{"formula": "Bi2 Hf1 O1 S5 Sr1", "sg": "P1", "xc": "SCAN", "remark": "doubtful: it includes the strain energy of another functional's geometry", "ΔE_mix vs. R3 SrBi2HfO6 and R3 SrBi2HfS6 [meV per atom]": -16.44}
{"formula": "Mo1 Ta1 W2", "sg": "Imm2", "xc": "vdW-DF3-opt1", "remark": "doubtful: it includes the strain energy of another functional's geometry", "formation energy per atom [eV per atom]": -0.10}
{"formula": "CaH4O2Br2", "sg": "C2/m", "xc": "HSE06+BSE", "binding energy E_bind of the lowest momentum-direct exciton [eV]": 1.083, "energy of the first bright exciton [eV]": 5.212, "threshold energy for strong absorption (10 per micrometer) [eV]": 5.061, "optical reflectivity at a wavelength of 589 nm [%]": 7.505, "n at 589 nm": 1.755}
{"formula": "Br1 Mo3 S3", "sg": "R-3", "case": "neutral bromine vacancy (V_Br), 28-atom simulation cell", "xc": "r²SCAN", "mean outward relaxation of the nearest neighbours around the defect [Å]": 0.049, "largest host-atom relaxation distance [Å]": 0.056}
{"formula": "Cl6 Cs1 V1", "sg": "C2/m", "xc": "PET-OMAD-S (machine-learned potential)", "formation energy per atom [eV per atom]": -1.31}
{"formula": "La3 Sr1 Zn2(101)", "sg": "P4/mmm", "case": "thickness t = 10.9 Å", "xc": "r²SCAN", "computed VBM–CBM gap [eV]": 0.00}
{"formula": "Bi1 Na1 O6 Zr2", "sg": "R3", "case": "sulfur-for-oxygen substitution (S_O) (4-fold site), 1-in-18 replacement", "xc": "HSE", "computed width of the largest electronic gap close to EF [eV]": 4.303, "computed gap between the highest occupied and lowest unoccupied levels [eV]": 4.303}
{"formula": "In1 Lu1 O3", "sg": "Pnma", "xc": "r²SCAN+D4", "formation energy per atom [eV per atom]": -2.84}
{"formula": "Nb5 Ru1", "sg": "Cmmm", "xc": "LAK", "electronic DOS in a window of about ±0.4 eV centered on the Fermi energy [states/eV per atom]": 0.793}
{"formula": "ZrAuGa", "sg": "F-43m", "case": "(110) surface, 8.8 Å film", "xc": "r²SCAN", "E_vac − EF [eV]": 3.94}
{"formula": "C8 Hf5 Zr3", "sg": "P3m1", "case": "neutral carbon vacancy (V_C) (site 8 of 8), 48-atom simulation cell", "xc": "MS-PBEl", "electronic DOS in a window of about ±0.4 eV centered on the Fermi energy [states/eV per atom]": 0.217}
{"formula": "Al5 Co6 Ge1", "sg": "Cmmm", "xc": "r²SCAN", "lattice parameter a [Å]": 4.008, "length of lattice vector b [Å]": 12.03, "c-axis lattice parameter [Å]": 5.670}
{"formula": "Y3PtAl3Si2", "sg": "P-62m", "xc": "r²SCAN", "remark": "without LO-TO splitting", "highest phonon wavenumber at q = 0 (without LO–TO splitting) [cm-1]": 340}
{"formula": "Mo2 Ru3 W1(11-20)", "sg": "P-6m2", "case": "thickness t = 5.5 Å", "xc": "DFT-LDA", "computed VBM–CBM gap [eV]": 0.00}
{"formula": "Mo1 S2 Te6 W3", "sg": "Pmm2", "case": "neutral tungsten vacancy (V_W) (site 3 of 3), vs. pure elements, 24 atoms/cell", "xc": "r²SCAN", "remark": "doubtful: it includes the strain energy of another functional's geometry", "formation enthalpy [eV]": 2.31}
{"formula": "Bi8 S3 Te9", "sg": "Pm", "xc": "MACE-MPA-0 (machine-learned potential)", "remark": "doubtful: it includes the strain energy of another functional's geometry", "ΔE_mix vs. Pnma Bi2S3 and Pnma Bi2Te3 [meV per atom]": 20.50}